DFT results

When a neutral Ti-on-Ni antisite in TiNi2Al in P63/mmc (32-atom cell, from the pure elements) is calculated with r²SCAN+rVV10, the energy of formation is 2.08 eV.
When a neutral S-on-Te antisite (S_Te) (site 1 of 3) in Cd₅SSeTe₃ in Cm, monoclinic (vs. pure elements, 30 atoms/cell) is calculated with MS1 (remark: doubtful: it includes the strain energy of another functional's geometry), the energy of formation is -0.34 eV.
When a neutral In vacancy in TlSe-type InGaSe2 in I4/mcm (32-atom cell, from the pure elements) is calculated with PET-OMat-S (machine-learned potential), the energy of formation is 0.47 eV.
We ran optB88-vdW on a neutral missing O atom (3-fold site) in orthorhombic LiAlSi$_2$O$_6$ in C222 (40-atom simulation cell, with respect to the elemental phases) (remark: doubtful: it includes the strain energy of another functional's geometry) and found that its energy of formation is 5.93 eV.
When a neutral Nb vacancy in Nb2NiSi2 in Immm (35-atom cell, from the pure elements) is calculated with SevenNet-l3i5 (machine-learned potential), the energy of formation is 2.19 eV.
When a neutral Br antisite on the Pd site in tetragonal K$_5$PdO$_2$Br in P4/mmm (36-atom simulation cell, with respect to the elemental phases) is calculated with PET-OMat-S (machine-learned potential), the energy of formation is -0.41 eV.
When a neutral missing As atom (site 3 of 3) in tetragonal Ca$_2$Cu$_3$NiAs$_4$ in P-4m2 (30-atom simulation cell, with respect to the elemental phases) is calculated with GGA-PBEsol, the energy of formation is 3.15 eV.
We ran r²SCAN on a neutral O interstitial in monoclinic PdAu in C2/m (Pd-rich limit, 36-atom supercell) and found that its energy of formation is 1.16 eV.
When a neutral missing O atom (site 1 of 3) in orthorhombic BiGaO$_3$ in Pmc2$_1$ (30-atom simulation cell, with respect to the elemental phases) is calculated with MACE-MPA-0+D3(BJ) (machine-learned potential), the energy of formation is 4.05 eV.
We ran PET-MAD-S 1.6 (machine-learned potential) on neutral interstitial N in rhombohedral Hf$_6$TiN$_7$ in R-3 (28-atom simulation cell, with respect to the elemental phases) and found that its energy of formation is 3.33 eV.
When a neutral O interstitial in tetragonal MnAu$_9$Ag$_2$ in P4/mmm (24-atom simulation cell, with respect to the elemental phases) is calculated with GGA-PBEsol (remark: not the ground state), the energy of formation is 1.70 eV.
When a neutral Al antisite on the As site (next to 4 Ga) in monoclinic Ga$_3$AlN$_2$As$_2$ in Pm (32-atom simulation cell, with respect to the elemental phases) is calculated with HSE (remark: doubtful: it includes the strain energy of another functional's geometry), the energy of formation is -0.26 eV.
We ran r²SCAN on a neutral Si vacancy (site 2 of 3) in GeSi5 in P2/c (48-atom cell, Ge-rich) and found that its energy of formation is 3.87 eV.
We ran r²SCAN on a neutral In antisite on the Nb site in a sheet of InNbO$_3$ (30-atom simulation cell, with respect to the elemental phases) and found that its energy of formation is 5.81 eV.
When a neutral missing P atom (site 2 of 3) in rhombohedral ordered InP$_{0.375}$As$_{0.625}$ in R3m (48-atom simulation cell, with respect to the elemental phases) is calculated with r²SCAN, the energy of formation is 2.83 eV.
When a neutral Pd antisite on the Sb site in trigonal PdPtSb$_2$ in P-3m1 (36-atom simulation cell, with respect to the elemental phases) is calculated with HSE (remark: doubtful: it includes the strain energy of another functional's geometry), the energy of formation is 0.99 eV.